When YMnO3 (P21/m) is calculated with r²SCAN+U, the Y-site Vzz is 6.28 ×10²¹ V/m², the (Vxx − Vyy)/Vzz at the Y site is 0.02, the Mn-site Vzz is 4.64 ×10²¹ V/m², the (Vxx − Vyy)/Vzz at the Mn site is 0.94, the Mn quadrupolar coupling constant CQ (absolute value) is 37.1 MHz and the max. NQR freq. (Mn) is 9.90 MHz.
We ran r²SCAN on Br1 Cl1 F8 K2 (Immm, #71) and found that its K-site Vzz is -0.99 ×10²¹ V/m², its (Vxx − Vyy)/Vzz at the K site is 0.19, its K quadrupolar coupling constant CQ (absolute value) is 1.44 MHz, its max. NQR freq. (K) is 0.726 MHz, its Br-site Vzz is -157 ×10²¹ V/m² and its (Vxx − Vyy)/Vzz at the Br site is 0.01.
We ran r²SCAN+U on tetragonal spinel ZnMn2O4 and found that its Zn-site Vzz is -1.15 ×10²¹ V/m², its (Vxx − Vyy)/Vzz at the Zn site is 0.30, its Zn quadrupolar coupling constant CQ (absolute value) is 3.41 MHz, its max. NQR freq. (Zn) is 1.00 MHz, its Mn-site Vzz is 1.71 ×10²¹ V/m² and its (Vxx − Vyy)/Vzz at the Mn site is 0.34.
We ran r²SCAN+rVV10 on Au2 F12 Ra1 (P-4m2, #115) and found that its Ra-site Vzz is -6.23 ×10²¹ V/m² and its (Vxx − Vyy)/Vzz at the Ra site is 0.00.